First-principles data

Calculations on 4H-PbI2 with r2SCAN+rVV10 yield a mass per unit volume of 6.01 g/cc, an energy above the lowest-energy combination of other phases of -732 meV per atom and a cohesive energy (E_coh) of 2.74 eV per atom. Experiment gives PbI2 (P-3m1) a density of 6.2 g/cm³ (300 K) and a cohesive energy of 2.02 eV per atom (heats of formation).
Calculations on Sr3ScGaO6 (R-3c) with DFT (r2SCAN) yield a mass per unit volume of 5.28 g/cc, an energy above the lowest-energy combination of other phases of 19 meV per atom and a cohesive energy (E_coh) of 5.70 eV per atom.
Calculations on Sb3O4Cl (P2/c) with DFT (r2SCAN) yield a mass per unit volume of 5.26 g/cc, an energy above the lowest-energy combination of other phases of 1 meV per atom and a cohesive energy (E_coh) of 3.91 eV per atom.
Calculations on Ti2CP2 (R-3m, #166) with DFT (r2SCAN) yield a mass per unit volume of 4.12 g/cc, an energy above the lowest-energy combination of other phases of 270 meV per atom, a cohesive energy (E_coh) of 5.53 eV per atom and an electronic density of states at the Fermi level N(EF) of 0.29 per eV per atom.
With DFT (r2SCAN), we obtain for Li4In2O5 (Cmmm) a mass per unit volume of 4.64 g/cc, an energy above the lowest-energy combination of other phases of 47 meV per atom and a cohesive energy (E_coh) of 4.21 eV per atom.
Calculations on MgBr2 (P-3m1, #164) with r2SCAN+rVV10 yield a mass per unit volume of 3.85 g/cc and a cohesive energy (E_coh) of 3.30 eV per atom. Measurements on it find a density of 3.72 g/cm³ (trigonal) and a cohesive energy of 222.9 kcal/mol, or 3.222 eV per atom.
With DFT (r2SCAN), we obtain for CsHg (R-3m, #166) a mass per unit volume of 4.68 g/cc, an energy above the lowest-energy combination of other phases of -20 meV per atom, a cohesive energy (E_coh) of 0.82 eV per atom and an electronic density of states at the Fermi level N(EF) of 0.61 per eV per atom. In experiments on CsHg (KHg type, triclinic, P-1), the density is 5.91 g/cm³.
With BEEF-vdW, we obtain for RbScO2 (R-3m, #166) a mass per unit volume of 4.43 g/cc.
Calculations on SrTbAl4 (R-3m, #166) with BEEF-vdW yield a mass per unit volume of 4.52 g/cc and an electronic density of states at the Fermi level N(EF) of 0.45 per eV per atom.
With DFT (r2SCAN), we obtain for Pd6Ge2P (P-62m, #189) a mass per unit volume of 10.24 g/cc, an energy above the lowest-energy combination of other phases of -5 meV per atom, a cohesive energy (E_coh) of 4.49 eV per atom and an electronic density of states at the Fermi level N(EF) of 0.17 per eV per atom.
Calculations on CrRh2Te4 (C2/m) with r2SCAN+rVV10 yield a mass per unit volume of 7.98 g/cc, an energy above the lowest-energy combination of other phases of 16 meV per atom, a cohesive energy (E_coh) of 4.06 eV per atom and an electronic density of states at the Fermi level N(EF) of 0.34 per eV per atom.
Calculations on antiperovskite Rb3AuO with r2SCAN+rVV10 yield a mass per unit volume of 4.82 g/cc, an energy above the lowest-energy combination of other phases of 35 meV per atom and a cohesive energy (E_coh) of 2.57 eV per atom.